Compound & Symmetry & Theory & States at the Fermi level [per eV per atom] \\
\hline
GaLa2Pd4Sb3 & #115 & r2SCAN & 0.42 \\
AuCuZn4 & #12 & r2SCAN & 0.29 \\
InY2Zn5 & #63 & r2SCAN & 0.49 \\
Ag2AuGeTe4 & #121 & r2SCAN+rVV10 & 0.48 \\
CrMo14Nb & #123 & r2SCAN & 0.47 \\
HfNiZn2 & #63 & r2SCAN & 0.40 \\
Al2Cu4TiZn & #123 & r2SCAN & 0.39 \\
AsSTe2Y4 & #10 & r2SCAN+rVV10 & 0.36 \\